DFT results

[r2SCAN meta-GGA] La2Cu2Ag (P4/mbm): volume per atom = 23.3 A^3/atom
[r²SCAN+rVV10] monoclinic C15H16O2 (P21, no. 4): electron band mass = 4.10 m_0
[r²SCAN+U] trigonal RaMn2F6 (P-31m, no. 162): N_v at 300 K = 8.6e+20 cm⁻³, valence-band separation E_v1 − E_v2 within the VBM spin channel = 0.08 eV
[r2SCAN meta-GGA] monoclinic Ni19Ge12 (C2, no. 5): 44 component of the elastic stiffness tensor in Voigt notation = 52.8 GPa, 55 component of the elastic stiffness tensor in Voigt notation = 56.4 GPa, 66 component of the elastic stiffness tensor in Voigt notation = 57.8 GPa, 15 component of the elastic stiffness tensor in Voigt notation = -9.1 GPa, 25 component of the elastic stiffness tensor in Voigt notation = -1.8 GPa, 35 component of the elastic stiffness tensor in Voigt notation = -9.3 GPa